compound, case, functional, remark, Gibbs free energy of the reactant complex relative to the separated reactants at 25 °C [kJ mol⁻¹], "ΔG‡(TS1) vs. separated reactants (Si–O formation, 25 °C) [kJ mol⁻¹]", Gibbs free energy of the first intermediate (adduct) relative to the separated reactants at 25 °C [kJ mol⁻¹], free energy of intermediate 2 (an adduct) with respect to the isolated reactants at 25 °C [kJ mol⁻¹], G(product complex) − G(separated reactants) at 25 °C [kJ mol⁻¹]
"aqueous Si(OH)2F-OSiH3 + H3PO4 + H3O⁺ reaction (Si–O cleavage, SiO2 cluster model)", "reactants plus 3 explicit H2O, preformed etchant complex conc. 1 M, associative mechanism", PBE0-D3(BJ)/SMD//B3LYP-D4, this method missed its lab check, 17.1, 42.2, 22.3, 60.1, 21.2